Simulation summary

We ran PBEsol on W2V2CN3 (Cmmm) and found that its density of states within about 0.2 eV of the Fermi energy is 0.686 states/eV per atom.
When NdOI (P4/nmm) (in the NdOAt lattice) is calculated with rVV10, the largest single-site spin moment (m_max) is 2.883 μB, the density of states within about 0.2 eV of the Fermi energy is 1.480 states/eV per atom and the spin polarization P close to the Fermi level is 100 %.